Computed values

Q: What does transition-state theory on r²SCAN+rVV10 give for the reaction AcOH → C2H3O2* + H* (by C-H scission; AcOH = acetic acid) on Mo(110) (clean surface) (supercell area 1.12 nm², p_gas = 10 Pa) (remark: this method missed its lab check on sticking probabilities; assumes that the H is carried off; the adsorbed molecule has a nearly broken bond; with estimated vibrations)?
A: The log10 of the net rate per site in s⁻¹, ignoring competing reactions (150 °C) is 4.5, the log10 of the net rate per site in s⁻¹, ignoring competing reactions (250 °C) is 4.5, the log10 of the net rate per site in s⁻¹, ignoring competing reactions (350 °C) is 4.4 and the log10 of the net rate per site in s⁻¹, ignoring competing reactions (450 °C) is 4.4.

Q: What does transition-state theory on optB88-vdW//r²SCAN+rVV10 give for the reaction [C5H7O2]* + Mo(C6H6)2 → [C5H7O2]Mo(C6H6)* + C6H6 at a full inhibitor layer of acetylacetone (enol) (bound by Hacac + NH2* → C5H7O2* + NH3; 3.4 per nm²) on amorphous Si3N4, surface groups: 4.3 NH2/nm² + 4.3 NH/nm² (supercell area 1.16 nm², p_gas = 10 Pa) (remark: not checked against measurements; a structure isn't fully relaxed; from a constrained structure, not a true saddle; its edge-sharing tetrahedra may be unusually reactive; one patch of a glass that a learned potential made; the slab has a lower form; the top may be a constrained point on the way into the layer; with estimated vibrations)?
A: The log10 of the net rate per site in s⁻¹, ignoring competing reactions (150 °C) is -10.4, the log10 of the net rate per site in s⁻¹, ignoring competing reactions (250 °C) is -8.5 and the log10 of the net rate per site in s⁻¹, ignoring competing reactions (350 °C) is -7.2.